Computed values

| Formula | Case | Method | Remark | E<sub>seg</sub> (referenced to the film center, negative if favorable) [eV per Al] |
|---|---|---|---|---|
| substrate-free TiO<sub>2</sub> film (tetragonal rutile, P42/mnm) with (110) orientation and 6 layers of cations | (2×1) surface supercell, unpassivated, 1 Al_Ti + 1 F_O per 38 Å², dopants in the subsurface (second) cation layer | r2SCAN on r2SCAN+rVV10 geometries | the same calculation in r2SCAN+rVV10 missed its lab check | -0.239 |
| vacuum-separated ZrO<sub>2</sub> (001) slab containing 6 cation layers and constructed from the monoclinic structure (space group P21/c) | 2×1 supercell, non-passivated, 2 Al_Zr and 1 V_O in each 54 Å² cell, dopants placed in the outermost cation layer | r2SCAN on r2SCAN+rVV10 geometries | the same calculation in r2SCAN+rVV10 missed its lab check; the doped film is only metastable with the dopants in the middle | -0.819 |
| substrate-free SnO<sub>2</sub> film (tetragonal rutile, P42/mnm) with (110) orientation and 6 layers of cations | 2×1 cell, bare, 2 Al_Sn + 1 V_O per 43 Å² cell, dopants in the second cation layer | one-shot HSE06 on r2SCAN+rVV10 orbitals and geometries | the same calculation in r2SCAN+rVV10 missed its lab check | 0.123 |
| substrate-free HfO<sub>2</sub> film with a thickness of 6 cation layers, cut parallel to the (100) plane of the polar Pca21 crystal | 1×2 surface cell, polar axis c, bare, 1 Al and 1 F replacing Hf and O respectively per 51 Å² cell, dopants one cation layer beneath the surface | r2SCAN on r2SCAN+rVV10 geometries | the same calculation in r2SCAN+rVV10 missed its lab check; includes a lasting rearrangement of the host; the doped film is only metastable with the dopants in the middle; includes a rearrangement of a face with the dopants in the middle | -0.472 |